DFT-PBEsol gives a random distribution of Mn on the Cu sublattice of cubic copper (Cu) (Fm-3m, no. 225) (concentration of 2.9 per 100 lattice sites, magnetic moments initialized parallel) (remark: from only two cells) a shortest Mn–Mn distance of 2.58 angstrom, a minimum Mn–Cu nearest-neighbor distance of 2.49 angstrom and a shortest Cu–Cu distance of 2.49 angstrom.